| Formula | Space group | System | Functional | Remark | Result | observed |
|---|---|---|---|---|---|---|
| ordered Cd0.25Zn0.75O | #156 | neutral V(O) center (site 3 of 8), supercell of 48 atoms | r²SCAN | - | average outward displacement of the defect's nearest neighbors -0.184 Å; largest displacement magnitude among host-lattice atoms 0.342 Å | - |
| ordered CdS0.5Se0.5 | #166 | neutral Se(S) center, supercell of 28 atoms | DFT-LDA | - | density of states N(E) averaged over approximately E_F ± 0.4 eV 0.157 states/eV per atom | - |
| SnSiO4 | P-421m | (100) surface, 6.8 Å film | HSE06@PBE | - | calculated band gap 3.71 eV | - |
| In2GaP2As | #156 | - | DFT-LDA | doubtful: it includes the strain energy of another functional's geometry | formation energy per atom -0.22 eV atom⁻¹ | - |
| CdAs | #61 | (010)-oriented surface, 7.8 Å thick film | PET-OMat-S (machine-learned potential) | - | surface energy γ 0.43 J m⁻² | - |
| PtSSe | #11 | neutral V(Se) center, supercell of 24 atoms | GFN1-xTB (tight binding) | doubtful: it relaxed to a cell whose proportions differ from the given one's by over 8% | density of states N(E) averaged over approximately E_F ± 0.4 eV 0.351 states/eV per atom | - |
| ordered Mg0.5Zn0.5O | #166 | (11-20)-oriented surface, 7.6 Å thick film | GGA-PBE | - | E_vac − E_CBM 3.90 eV | - |
| barium orthostannate (Ba2SnO4) | - | film with its surfaces parallel to the (001) planes, roughly 13 Å in thickness, outermost Ba sites occupied by Pb | HSE06@PBE | - | calculated band gap 3.67 eV | - |
| ordered Hf0.5Ti0.5O2 | #18 | - | HSE | - | calculated largest energy gap near the Fermi level 4.275 eV; calculated energy separation between the highest filled and lowest empty states 4.275 eV | Hf0.5Ti0.5O2 (orthorhombic, Pbcn): optical gap 3.42 eV (nanostructure, nanocrystalline sputtered film, allowed indirect transition, optical transmission) |
| AlIn2Ga2P5 | I-4m2 | Ge substituting for P (next to 4 In), 1 in 25 | GGA-PBE | doubtful | net spin magnetisation per cell 0.496 μB; largest atomic spin magnetic moment 0.061 μB | - |
| ordered In0.5Ga0.5Se | #160 | two-dimensional crystal, thickness of 2 layers | HSE06@PBE | doubtful | VBM depth below vacuum 6.08 eV | - |
| lanthanum dicarbide (LaC2) | - | film with its surfaces parallel to the (110) planes, roughly 14 Å in thickness, outermost La sites occupied by Y | r²SCAN | - | density of states N(E) averaged over approximately E_F ± 0.2 eV 0.308 states/eV per atom | - |